DFT results

When the neutral V_Si defect (site 2 of 3) in open-framework silicon (Si24) (supercell size: 36 atoms, reference: pure elements) is calculated with MACE-MPA-0 (machine-learned potential), the E_f is 2.64 eV.

We ran PBEsol on a neutral Ir vacancy in Ta2NbIr (Fm-3m) (32-atom cell, from the pure elements) and found that its E_f is 4.75 eV.

We ran r²SCAN on the neutral V_Cl defect in ScCu2N2Cl (P-6m2, no. 187) (supercell size: 24 atoms, reference: pure elements) (remark: doubtful: it includes the strain energy of another functional's geometry) and found that its E_f is 1.21 eV.

When the neutral V_Zn defect (site 3 of 3) in MgZn2O3 (P2/m, no. 10) (supercell size: 48 atoms, reference: pure elements) is calculated with PET-OMat-S (machine-learned potential), the E_f is 3.72 eV.

We ran PET-OMAD-S (machine-learned potential) on the neutral V_Al defect in Zr3Ta3Al2C4 (P-3m1, no. 164) (supercell size: 36 atoms, reference: pure elements) and found that its E_f is 2.57 eV.

When the neutral V_Fe defect in FePtNi6 (P4/mmm, no. 123) (supercell size: 32 atoms, reference: pure elements) is calculated with LDA (remark: doubtful: it includes the strain energy of another functional's geometry), the E_f is 2.59 eV.

When the neutral V_Si defect (6-fold site) in GeSi5N8 (R-3m, no. 166) (supercell size: 28 atoms, reference: pure elements) is calculated with PBE, the E_f is 8.84 eV.

We ran PBE on a neutral Ti vacancy (site 2 of 3) in TlTi5Se8 (C2/m) (28-atom cell, from the pure elements) and found that its E_f is 2.24 eV.